First-principles data

compound  space group  system  theory  E_strained − E_unstrained [meV per atom]  average in-plane stress (tensile positive) [GPa]
Hg3Zn3S5Se  P3m1  -1% biaxial strain in the (0001) plane  WC  1.332  -0.940